DFT results

4H-SiC (P63mc), C on Si's site next to Ti on Si's site, 4H polytype, charge -1, spin 1/2, on the quasi-cubic site of Si and the quasi-cubic site of Si, about C1 symmetry, nucleus: Si with 4 C at 1.83 to 1.90 Å, 3.15 Å from the atom with the most spin
functional: HSE06
remark: rough, as it's sensitive to the k-mesh; the isotropic part lacks core polarization
principal ²⁹Si hyperfine value (smallest in size): -28.8 MHz
principal ²⁹Si hyperfine value (middle in size): -29.3 MHz
principal ²⁹Si hyperfine value (largest in size): -32.2 MHz

zincblende GeSi, P–O complex (P_Ge–O_i), an ordered alloy, charge 0, spin 1/2, about Cs symmetry, nucleus: Si with 1 P at 2.31 Å and 3 Ge at 2.39 to 2.41 Å, 2.31 Å from the atom with the most spin
functional: HSE06
remark: this charge is never the stable one; probably depends on the cell's size; sensitive to the k-mesh; the isotropic part lacks core polarization
principal ²⁹Si hyperfine value (smallest in size): -27.2 MHz
principal ²⁹Si hyperfine value (middle in size): -27.5 MHz
principal ²⁹Si hyperfine value (largest in size): -37.6 MHz

Si-I, Ga–Co complex (Ga_Si–Co_i), charge 0, spin 1, about C3v symmetry, nucleus: Si with 4 Si at 2.35 to 2.36 Å, 4.55 Å from the atom with the most spin, mean of 3 alike
functional: HSE06
remark: the isotropic part lacks core polarization
principal ²⁹Si hyperfine value (smallest in size): -3.40 MHz
principal ²⁹Si hyperfine value (middle in size): -3.55 MHz
principal ²⁹Si hyperfine value (largest in size): -4.92 MHz

beta-Si3N4 (P63/m), Re on Si's site, charge 0, spin 1/2, about Cs symmetry, nucleus: Si with 4 N at 1.71 to 1.75 Å, 2.98 Å from the atom with the most spin, mean of 2 alike
functional: HSE06
remark: the isotropic part lacks core polarization
principal ²⁹Si hyperfine value (smallest in size): -0.04 MHz
principal ²⁹Si hyperfine value (middle in size): -1.00 MHz
principal ²⁹Si hyperfine value (largest in size): -3.42 MHz

HfSiO4 (I41/amd), P on Si's site next to Ti on Hf's site, charge -3, spin 1, about C1 symmetry, nucleus: Si with 4 O at 1.60 to 1.63 Å, 3.49 Å from the atom with the most spin
functional: HSE06
remark: the isotropic part lacks core polarization
principal ²⁹Si hyperfine value (smallest in size): -3.84 MHz
principal ²⁹Si hyperfine value (middle in size): -4.57 MHz
principal ²⁹Si hyperfine value (largest in size): -5.40 MHz

N2OSi2 (Cmc21, no. 36), F–N complex (F_O–N_O), charge +1, spin 1/2, about Cs symmetry, nucleus: Si with 4 N at 1.70 to 1.74 Å, 1.7 Å from the atom with the most spin, mean of 2 alike
functional: HSE06
remark: the isotropic part lacks core polarization
principal ²⁹Si hyperfine value (smallest in size): 30.8 MHz
principal ²⁹Si hyperfine value (middle in size): 33.2 MHz
principal ²⁹Si hyperfine value (largest in size): 33.9 MHz